1. NaCa2AsO in P4/mmm, no. 123: DFT (LDA) formation enthalpy -1.95 eV per atom
2. Hg7Se5Te2 in R3m, no. 160: PET-OMat-S+D3(BJ) (machine-learned potential) formation enthalpy -0.12 eV per atom